Compound & System & Method & Remark & Result \\
\hline
W (110), bare & reaction HfCl4 → HfCl3* + Cl* at a full inhibitor layer of butanethiol (bound by BuSH → C4H9* + S* + ½ H2; 2.7 per nm²), supercell area of 1.48 nm² & optB88-vdW//r2SCAN+rVV10 & not checked against measurements; the inhibitors move aside, over an unknown barrier; the top may be a constrained point on the way into the layer & E$_{TS}$ − E(separated reactants) -0.62 eV; shift of the transition-state energy by the inhibitor, inhibited less uninhibited surface, each at its best site 1.83 eV \\
Ru (0001), bare & reaction HfCp(NMe2)3 → Hf(C5H5)(NMe2)2* + NMe2* (HfCp(NMe2)3 = (cyclopentadienyl)tris(dimethylamido)hafnium) at a full inhibitor layer of benzenethiol (bound by PhSH → C6H5* + S* + ½ H2; 1.9 per nm²), supercell area of 1.57 nm² & rev-vdW-DF2//r2SCAN+rVV10 & not checked against measurements; from a constrained structure, not a true saddle; the inhibitors move aside, over an unknown barrier & E$_{TS}$ − E(separated reactants) 1.23 eV; activation energy E$_a$ referenced to the adsorbed state 2.03 eV; shift of the transition-state energy by the inhibitor, inhibited less uninhibited surface, each at its best site 3.00 eV \\
β-Si$_3$N$_4$(0001) with 6.0 OH/nm² and 6.0 NH/nm² & reaction O-H* + Hf(NMe2)4 → O-Hf(NMe2)3* + HNMe2 (Hf(NMe2)4 = tetrakis(dimethylamido)hafnium) at a full inhibitor layer of bis(dimethylamino)dimethylsilane (bound by SiMe2(NMe2)2 + H* → SiC4H12N* + C2H7N; 2.0 per nm²), less one molecule per cell,, supercell area of 1.50 nm² & r2SCAN+rVV10 & not checked against measurements; an unconfirmed saddle; the slab has a lower form & E$_{TS}$ − E(separated reactants) -1.15 eV; activation energy E$_a$ referenced to the adsorbed state 0.01 eV; shift of the transition-state energy by the inhibitor, inhibited less uninhibited surface, each at its best site -0.19 eV \\
a-SiOC (9 at.% C, H-free, Si$_{42}$C$_{10}$O$_{64}$ supercell) & reaction Si-C + H2 → Si-H + H-C of one molecule with one Si-C bond, 3 typical bonds, averaged & rev-vdW-DF2 on r2SCAN+rVV10 geometries & barely checked against measurements; the glass is a bond-switching model; probably about 0.2 eV too low, to judge by coupled cluster on molecules & reaction barrier measured from the free molecule and the empty glass 3.11 eV; E$_a$ (from the molecule's lowest state next to the bond) 2.56 eV \\
amorphous WO$_3$ with 4.1 OH/nm² (model of the native oxide on W) & reaction Ru(PhEt)(Et-chd) → C16H21Ru* + H* (by C-H scission; Ru(PhEt)(Et-chd) = (1-ethyl-1,4-cyclohexadiene)(ethylbenzene)ruthenium), supercell area of 1.46 nm² & r2SCAN+rVV10 & this method missed its lab check on barriers; a lower path may exist; one patch of a glass that a learned potential made; the path was followed in a higher electronic state & E$_{TS}$ − E(separated reactants) 0.19 eV \\
hydrogenated amorphous silicon carbonitride (SiCN:H) with 39% H (modelled as Si36N22C28H54) & reaction Si-N + HBr → Si-Br + H-N of one molecule with one Si-N bond, at one 1.76 Å bond picked as typical, with the attacked Si bonded to 1 H, 1 N and 2 C, and the leaving N to 3 Si at angles of 106° and 117° to the bond & r2SCAN on r2SCAN+rVV10 geometries & barely checked against measurements; the glass is a bond-switching model; probably about 0.2 eV too low, to judge by coupled cluster on molecules; the highest of 2 saddles & reaction barrier measured from the free molecule and the empty glass 0.68 eV \\
amorphous Ta$_2$O$_5$ with 4.7 OH per 100 Å² of surface & reaction [C2H5O]* + Ru(tmm)(CO)3 → [C2H5O]Ru(tmm)(CO)2* + CO (Ru(tmm)(CO)3 = tricarbonyl(trimethylenemethane)ruthenium) at a full inhibitor layer of ethanol (bound by EtOH + OH* → C2H5O* + H2O; 4.7 per nm²), supercell area of 1.27 nm² & rev-vdW-DF2//r2SCAN+rVV10 & not checked against measurements; from a constrained structure, not a true saddle; one patch of a glass that a learned potential made; the slab has a lower form; the true top may be higher & E$_{TS}$ − E(separated reactants) 1.79 eV; activation energy E$_a$ referenced to the adsorbed state 2.20 eV \\
amorphous SiO$_2$ with 4.1 OH per 100 Å² of surface & reaction O-H* + Hf(NEtMe)4 → O-Hf(NEtMe)3* + HNEtMe (Hf(NEtMe)4 = tetrakis(ethylmethylamido)hafnium) at a full inhibitor layer of bis(dimethylamino)dimethylsilane (bound by SiMe2(NMe2)2 + H* → SiC4H12N* + C2H7N; 2.1 per nm²), supercell area of 1.45 nm² & optB88-vdW//r2SCAN+rVV10 & not checked against measurements; from a constrained structure, not a true saddle; one patch of a glass that a learned potential made; the slab has a lower form & E$_{TS}$ − E(separated reactants) -0.38 eV; activation energy E$_a$ referenced to the adsorbed state 0.75 eV \\
hydroxylated m-ZrO$_2$($\bar{1}$11) slab carrying 4.5 bridging OH per nm² & reaction O-H* + HfCl4 → O-HfCl3* + HCl, supercell area of 1.33 nm² & optB88-vdW//r2SCAN+rVV10 & r2SCAN+rVV10 missed its lab check on barriers; a higher saddle may lie on the way; an unconfirmed saddle; the saddle covers only part of the step; the saddle may be that of another motion & E$_{TS}$ − E(separated reactants) -2.11 eV \\
amorphous HfO2 with 6.7 OH per nm² & reaction O-H* + HfI4 → O-HfI3* + HI at a full inhibitor layer of acetylacetone (enol) (bound by Hacac + OH* → C5H7O2* + H2O; 3.3 per nm²), 1.19 nm² cell & r2SCAN+rVV10 & not checked against measurements; a surface atom is drawn up, over an unknown barrier; an unconfirmed saddle; one patch of a glass that a learned potential made & E$_{TS}$ − E(separated reactants) 0.69 eV; activation energy E$_a$ referenced to the adsorbed state 1.26 eV; shift of the transition-state energy by the inhibitor, inhibited less uninhibited surface, each at its best site 2.83 eV \\
vitreous MgSiO$_3$ & reaction Si-O + NH3 → Si-NH2 + H-O of one molecule with one Si-O bond, single site picked for low TS energy, d(Si–O) = 1.65 Å, attacked Si coordination 4 O, leaving O coordination 1 Si + 2 Mg, angles to the bond at that O = 93°, 113° & r2SCAN+rVV10 & barely checked against measurements; a learned potential made the glass; other bonds change too; probably about 0.2 eV too low, to judge by coupled cluster on molecules; the search is unsure in glasses with a metal; the highest of 2 saddles & reaction barrier measured from the free molecule and the empty glass 0.93 eV \\
Co (0001), bare & reaction MoO2Cl2 → MoOCl2* + O* at a full inhibitor layer of butanethiol (bound by BuSH → C4H9S* + ½ H2; 6.1 per nm²), supercell area of 1.47 nm² & optB88-vdW//r2SCAN+rVV10 & not checked against measurements; the inhibitors move aside, over an unknown barrier; the top may be a constrained point on the way into the layer & E$_{TS}$ − E(separated reactants) 2.18 eV; shift of the transition-state energy by the inhibitor, inhibited less uninhibited surface, each at its best site 3.68 eV \\
BSG dielectric containing four boron atoms per 15 silicon atoms (represented by Si$_{30}$B$_8$O$_{72}$) & reaction B-O + HF → B-F + H-O of one molecule with one B-O bond, single representative site, bond length 1.36 Å, bond angle 145° at the leaving O, nearest neighbors 3 O for the attacked B and 1 B and 1 Si for the leaving O & r2SCAN+rVV10 & barely checked against measurements; the glass is a bond-switching model; probably about 0.2 eV too low, to judge by coupled cluster on molecules; the attacked bond doesn't fully break & reaction barrier measured from the free molecule and the empty glass 0.61 eV; E$_a$ (from the molecule's lowest state next to the bond) 1.09 eV \\
clean TiN(100) surface & reaction RuCp2 → C10H9Ru* + H* (by C-H scission, on the surface's metal atoms; RuCp2 = bis(cyclopentadienyl)ruthenium) at a full inhibitor layer of acetylacetone (enol) (bound by Hacac → C5H7O2* + ½ H2; 3.4 per nm²), supercell area of 1.78 nm² & r2SCAN+rVV10 & not checked against measurements; from a constrained structure, not a true saddle & E$_{TS}$ − E(separated reactants) 5.09 eV; activation energy E$_a$ referenced to the adsorbed state 5.67 eV; shift of the transition-state energy by the inhibitor, inhibited less uninhibited surface, each at its best site 4.35 eV \\
Mo (110), bare & reaction MoOCl4 → MoOCl4* (between the inhibitors) at a full inhibitor layer of butanethiol (bound by BuSH → C4H9S* + ½ H2; 5.9 per nm²), supercell area of 1.54 nm² & r2SCAN+rVV10 & not checked against measurements; the inhibitors move aside, over an unknown barrier; the top may be a constrained point on the way into the layer & E$_{TS}$ − E(separated reactants) 0.16 eV \\
Pt (111), bare & reaction [C2H4O]H* + MoO2Cl2 → [C2H4O]MoO2Cl* + HCl at a full inhibitor layer of ethanol (bound by EtOH → C2H5O* + ½ H2; 4.2 per nm²), less one molecule per cell,, supercell area of 1.67 nm² & r2SCAN+rVV10 & not checked against measurements; a higher saddle may lie on the way; a lower path may exist; an unconfirmed saddle & E$_{TS}$ − E(separated reactants) 0.03 eV; activation energy E$_a$ referenced to the adsorbed state 1.15 eV \\
bare Cu(111) & reaction Hf(NMe2)4 → C8H23HfN4* + H* (by C-H scission; Hf(NMe2)4 = tetrakis(dimethylamido)hafnium) at a full inhibitor layer of 3-hexyne (bound by hexyne → C6H9* + ½ H2; 2.7 per nm²), 1.48 nm² cell & optB88-vdW//r2SCAN+rVV10 & not checked against measurements; an unconfirmed saddle; the inhibitors move aside, over an unknown barrier & E$_{TS}$ − E(separated reactants) 0.67 eV; activation energy E$_a$ referenced to the adsorbed state 1.51 eV \\
amorphous TiO$_2$ with 4.1 OH per 100 Å² of surface & reaction O-H* + Ru(EtCp)2 → O-Ru(EtCp)* + EtCpH (Ru(EtCp)2 = bis(ethylcyclopentadienyl)ruthenium) at a full inhibitor layer of butanethiol (bound by BuSH + OH* → C4H9S* + H2O; 2.7 per nm²), less one molecule per cell,, supercell area of 1.46 nm² & HSE06-D3(BJ)//r2SCAN+rVV10 & not checked against measurements; one patch of a glass that a learned potential made & E$_{TS}$ − E(separated reactants) 1.40 eV; activation energy E$_a$ referenced to the adsorbed state 2.34 eV; shift of the transition-state energy by the inhibitor, inhibited less uninhibited surface, each at its best site 1.06 eV; adsorbed-product state energy with respect to the isolated reactants -0.19 eV; ΔE$_{rxn}$ (separated reactants → separated products) 1.17 eV \\
amorphous Al2O3 with 7.2 OH per nm² & reaction O-H* + Ru(EtCp)2 → O-Ru(EtCp)* + EtCpH (Ru(EtCp)2 = bis(ethylcyclopentadienyl)ruthenium) at a full inhibitor layer of acetylacetone (enol) (bound by Hacac + OH* → C5H7O2* + H2O; 3.6 per nm²), 1.11 nm² cell & HSE06-D3(BJ)//r2SCAN+rVV10 & not checked against measurements; from a constrained structure, not a true saddle; one patch of a glass that a learned potential made; the slab has a lower form & E$_{TS}$ − E(separated reactants) 4.35 eV; shift of the transition-state energy by the inhibitor, inhibited less uninhibited surface, each at its best site 3.39 eV \\
phosphosilicate glass with one P to eight Si (modelled as Si32P4O74) & reaction P=O + H2O → P(OH)-OH of one molecule with one P=O bond, at one 1.45 Å bond picked as typical, with the attacked P bonded to O at 1.45, O at 1.57, O at 1.57 and O at 1.58 Å, and the double bond's O to 1 P & rev-vdW-DF2 on r2SCAN+rVV10 geometries & barely checked against measurements; the glass is a bond-switching model; probably about 0.2 eV too low, to judge by coupled cluster on molecules & reaction barrier measured from the free molecule and the empty glass 1.06 eV; E$_a$ (from the molecule's lowest state next to the bond) 1.42 eV \\
methylated silica glass (SiCOH) with three Si atoms for every two methyl groups (simulation cell Si$_{27}$C$_{18}$O$_{45}$H$_{54}$) & reaction Si-O + HBr → Si-Br + H-O of one molecule with one Si-O bond, for one 1.65 Å Si–O bond selected for low transition-state energy, attacked Si coordinated by 3 O and 1 C, leaving O by 2 Si, Si–O–Si angle 127° & r2SCAN on r2SCAN+rVV10 geometries & barely checked against measurements; the glass is a bond-switching model; probably about 0.2 eV too low, to judge by coupled cluster on molecules & reaction barrier measured from the free molecule and the empty glass 1.01 eV; E$_a$ (from the molecule's lowest state next to the bond) 0.86 eV \\
amorphous carbon-doped silicon oxide (SiCOH) with a methyl/Si molar ratio of one third (represented by Si$_{30}$C$_{10}$O$_{55}$H$_{30}$) & reaction Si-O + NH3 → Si-NH2 + H-O of one molecule with one Si-O bond, single 1.62 Å bond picked for low TS energy, attacked Si 4-fold coordinated by O, leaving O 2-fold coordinated by Si, bond angle at that O 122° & r2SCAN+rVV10 & barely checked against measurements; the glass is a bond-switching model; probably about 0.2 eV too low, to judge by coupled cluster on molecules & reaction barrier measured from the free molecule and the empty glass 0.74 eV \\
amorphous InGaZnO$_4$ with 6.9 OH per 100 Å² of surface & reaction O-[C3H9Si]* + Ru(EtCp)2 → O-Ru(EtCp)* + [C3H9Si]EtCp (Ru(EtCp)2 = bis(ethylcyclopentadienyl)ruthenium) at a full inhibitor layer of (dimethylamino)trimethylsilane (bound by SiMe3(NMe2) + H* → SiC3H9* + C2H7N; 3.4 per nm²), less one molecule per cell,, supercell area of 1.16 nm² & HSE06-D3(BJ)//r2SCAN+rVV10 & not checked against measurements; from a constrained structure, not a true saddle; one patch of a glass that a learned potential made; the slab has a lower form & E$_{TS}$ − E(separated reactants) 5.53 eV; activation energy E$_a$ referenced to the adsorbed state 6.33 eV \\
vitreous AlN & reaction Al-N + H2 → Al-H + H-N of one molecule with one Al-N bond, lowest among the bonds of this kind examined & PBE0-D3(BJ) on r2SCAN+rVV10 geometries & barely checked against measurements; a learned potential made the glass; probably about 0.2 eV too low, to judge by coupled cluster on molecules; the search is unsure in glasses with a metal; the molecule may have easier ways to react & reaction barrier measured from the free molecule and the empty glass 0.60 eV \\
hydroxylated bixbyite In$_2$O$_3$(111) with 3.4 bridging OH/nm² & reaction O-H* + MoO2Cl2 → O-MoO2Cl* + HCl (first ligand exchange), surface supercell of 1.78 nm² & r2SCAN+rVV10 & this method missed its lab check on barriers & saddle-point energy relative to the separated reactants -1.30 eV; activation energy of the reverse reaction starting from the adsorbed products 0.15 eV \\
amorphous Si$_{44}$O$_{66}$ (SiOₓ, x = 1.5) & reaction Si-Si + NH3 → Si-NH2 + H-Si of one molecule with one Si-Si bond, breaking one 2.42 Å bond picked to give a low-energy transition state, where the target Si bonds to 2 O and 2 Si and the outgoing Si to 2 O and 2 Si, making angles of 101°, 105° and 125° with the bond being broken & rev-vdW-DF2 on r2SCAN+rVV10 geometries & barely checked against measurements; the glass is a bond-switching model; probably about 0.2 eV too low, to judge by coupled cluster on molecules; the search may have missed a lower form & reaction barrier measured from the free molecule and the empty glass 1.72 eV \\
amorphous HfSiO4 & reaction Hf-O + NH3 → Hf-NH2 + H-O of one molecule with one Hf-O bond, lowest found in a search over such bonds & r2SCAN+rVV10 & barely checked against measurements; a learned potential made the glass; probably about 0.2 eV too low, to judge by coupled cluster on molecules; the search is unsure in glasses with a metal; the attacked bond doesn't fully break & reaction barrier measured from the free molecule and the empty glass -0.29 eV \\
amorphous As2Se3 & reaction As-Se + H2O → As-OH + H-Se of one molecule with one As-Se bond, at one 2.43 Å bond picked as typical, with the attacked As bonded to 3 Se, and the leaving Se to 2 As at an angle of 98° to the bond & r2SCAN on r2SCAN+rVV10 geometries & barely checked against measurements; a learned potential made the glass; probably about 0.2 eV too low, to judge by coupled cluster on molecules & reaction barrier measured from the free molecule and the empty glass 1.48 eV; E$_a$ (from the molecule's lowest state next to the bond) 1.58 eV \\
Cu2O(100) with 5.6 bridging OH per nm² (a model of copper's native oxide) & reaction O-H* + HfCl4 → O-HfCl3* + HCl at a full inhibitor layer of ethanol (bound by EtOH + OH* → C2H5O* + H2O; 5.6 per nm²), less one molecule per cell,, 1.43 nm² cell & HSE06-D3(BJ)//r2SCAN+rVV10 & not checked against measurements & E$_{TS}$ − E(separated reactants) -0.21 eV; activation energy E$_a$ referenced to the adsorbed state 0.89 eV; shift of the transition-state energy by the inhibitor, inhibited less uninhibited surface, each at its best site 0.72 eV; adsorbed-product state energy with respect to the isolated reactants -0.60 eV; ΔE$_{rxn}$ (separated reactants → separated products) -0.37 eV \\